Simulation summary

orthorhombic LaCuIn₄ (Cmcm) by DFT-r2SCAN → bulk modulus B0 64 GPa
beta-Mn-type W₃Al₂C by DFT-r2SCAN → mean atomic volume 13.4 Å³/atom